{"formula": "V3W5", "sg": "Im-3m", "case": "Hf substituting for V, 1 in 12", "xc": "hybrid DFT (HSE06)", "density of electronic states g(E) within roughly 0.4 eV on either side of the Fermi level [states/eV per atom]": 0.552}